Within r²SCAN+rVV10, NH3 adsorbed on bare TiN(100) (coverage 0.86 per nm², intact) (remark: the program warned about an electronic state) is found to have a shortest bond from adsorbate N to surface Ti of 2.28 Å and a largest change in N-H bond length on adsorption of 0.002 Å.